Computed values

Sn(NMe2)4 adsorbed on aminated monoclinic HfO2(001), with 3.8 bridging NH2 and 3.8 bridging OH per nm², molecular adsorption, coverage 0.95 nm⁻² by rev-vdW-DF2//r²SCAN+rVV10 (remark: not checked against measurements; the surface is metastable, as it has a lower form; at best metastable, as a reacted form is lower in r2SCAN+rVV10) → adsorption energy (negative if bound) -0.79 eV
Al(CH3CH(CH2)CH3)3/RuAl(110) (Al/Ru-terminated) by optB88-vdW//rev-vdW-DF2 (remark: the same calculation in rev-vdW-DF2 missed its lab check) → adsorption energy (negative if bound) -2.66 eV, formation energy (against Al(s), CH4(g) and H2(g)) 4.92 eV
BF3 adsorbed on GaN(0001) with OH on 3/4 of the top Ga atoms and H2O on the remaining 1/4, molecular adsorption, coverage 0.95 nm⁻² by RPBE-D3//r²SCAN+rVV10 (remark: not checked against measurements; the slab has an unscreened polarization field; the surface is metastable, as it has a lower form) → adsorption energy (negative if bound) -0.89 eV
MoF6 adsorbed on Mo(321) with a precoverage of 7.2 CO nm⁻², slab area 1.11 × 10⁻¹⁴ cm² per cell by optB88-vdW//rev-vdW-DF2 (remark: the same calculation in rev-vdW-DF2 missed its lab check on clean surfaces; the layer rearranges into a higher form than its reference, and a lower one may exist; an adsorbed state may be short-lived) → adsorption energy (negative if bound) -2.08 eV
BH3 adsorbed on an Ir(111) slab already carrying 2.5 Me-amd per nm², 1.61 nm² cell, Me-amd: N,N'-dimethylacetamidinate by RPBE//rev-vdW-DF2 (remark: the same calculation in rev-vdW-DF2 missed its lab check on clean surfaces) → adsorption energy (negative if bound) -2.03 eV
SiH2Cl2 on H-terminated Ge(111), all top-layer Ge dangling bonds capped by H, molecular adsorption, coverage 0.80 nm⁻² by rev-vdW-DF2//r²SCAN+rVV10 (remark: not checked against measurements) → adsorption energy (negative if bound) -0.23 eV
CO adsorbed on Br-terminated Si(100)-(2×1) with one Br per dimer atom, molecular adsorption, coverage 0.85 nm⁻² by ωB97M-V//r²SCAN+rVV10 (remark: not checked against measurements) → adsorption energy (negative if bound) -0.12 eV
MoF6 adsorbed on bare hexagonal La2O3(0001), molecular adsorption, coverage 0.83 nm⁻² by ωB97M-V//r²SCAN+rVV10 (remark: not checked against measurements; partly dissociated, with a bond stretched by over 18%; at best metastable, as a reacted form is lower in r2SCAN+rVV10; a bond of the surface opens) → adsorption energy (negative if bound) -3.13 eV
(CH3)2NH adsorbed on the clean Ru(10-10) surface, molecular adsorption, coverage 1.09 nm⁻² by r²SCAN+rVV10 (remark: this method missed its lab check) → adsorption energy (negative if bound) -1.80 eV
CoCl2 on Si-terminated CoSi2(111) with 9.0 Cl atoms per nm² preadsorbed, slab area 1.12 × 10⁻¹⁴ cm² per cell by RPBE//rev-vdW-DF2 (remark: the same calculation in rev-vdW-DF2 missed its lab check on clean surfaces; the surface itself rearranges; the layer rearranges into a higher form than its reference, and a lower one may exist; an adsorbed state may be short-lived; may include a further rebuilding of the surface) → adsorption energy (negative if bound) 1.05 eV, change in adsorption energy from the clean surface (positive if weaker) 3.42 eV
Al(Me-amd)Cl2 adsorbed on Al-terminated NiAl(100), Me-amd: N,N'-dimethylacetamidinate by optB88-vdW//rev-vdW-DF2 (remark: the same calculation in rev-vdW-DF2 missed its lab check) → adsorption energy (negative if bound) -3.62 eV, formation energy (against Al(s), CH4(g), NH3(g), HCl(g) and H2(g)) -3.03 eV
PH3 adsorbed on monolayer MoSe2 (freestanding), molecular adsorption, coverage 0.66 nm⁻² by HSE06-D3//r²SCAN+rVV10 (remark: not checked against measurements) → adsorption energy (negative if bound) -0.30 eV